Calculated properties

Ag at the Σ9 (114)[1-10] symmetric tilt grain boundary in fcc Cu (substituting for Cu 1.0 Å from the boundary plane, one solute atom per 1.08 nm²) was studied in r²SCAN (remark: this method missed its lab check), where its E_seg relative to a substitutional site in bulk Cu (negative if bound) equals -0.08 eV.